Calculated properties

We ran r2SCAN on Tl3GaSb4 in P-43m and found that its rigidity modulus is 20 GPa and its elastic modulus is 51 GPa.
When Co2Ni in P-3m1 is calculated with r2SCAN, the rigidity modulus is 72 GPa and the elastic modulus is 194 GPa.
We ran r2SCAN on Ca2C3 in C2/m and found that its rigidity modulus is 45 GPa and its elastic modulus is 114 GPa.
When Li2CdGe in F-43m is calculated with r2SCAN, the rigidity modulus is 33 GPa and the elastic modulus is 82 GPa.
We ran r2SCAN on SrAl2Si2 in P-3m1 and found that its rigidity modulus is 46 GPa and its elastic modulus is 111 GPa.
We ran r2SCAN on HfMnP in Pnma and found that its rigidity modulus is 119 GPa and its elastic modulus is 292 GPa.
When CaB2O4 in Pbcn is calculated with r2SCAN, the rigidity modulus is 41 GPa and the elastic modulus is 106 GPa.
When Fe6H in P4/mmm is calculated with r2SCAN, the rigidity modulus is 63 GPa and the elastic modulus is 169 GPa.
When Cr2Ru2O11 in R-3c is calculated with r²SCAN+U+rVV10, the rigidity modulus is 33 GPa and the elastic modulus is 76 GPa.
We ran r²SCAN+rVV10 on Li3MgBiTe in R3m and found that its rigidity modulus is 22 GPa and its elastic modulus is 54 GPa.
When Sr2AlRu2VO10 in C2 is calculated with r2SCAN, the rigidity modulus is 36 GPa and the elastic modulus is 97 GPa.
When WMn4Fe in Cmmm is calculated with r2SCAN, the rigidity modulus is 65 GPa and the elastic modulus is 165 GPa.